First-principles data

Within r²SCAN, Y2Si2CN6 (space group Immm) is found to have an avg. distance from Si to its 2 NNs of 1.628 angstrom. ordered Si0.5Ge1.5C3 (space group Cm) was studied in HSE06, where its avg. distance from Si to its 2 NNs equals 1.853 angstrom and its avg. distance from Ge to its 2 NNs equals 1.964 angstrom.